DFT results

Formula	Case	Theory	Selenium–gallium distance for the 3 closest gallium neighbors [Å]	Radial force constant k_r between Se and each of its 3 nearest Ga neighbours [eV/Å²]	Se–Ga distance (4th nearest Ga atom) [Å]	Spring constant along the line from selenium to the 4th closest gallium atom [eV/Å²]
gallium mononitride (GaN)	Se_N, q = +1	r²SCAN	2.31	9.2	2.34	8.3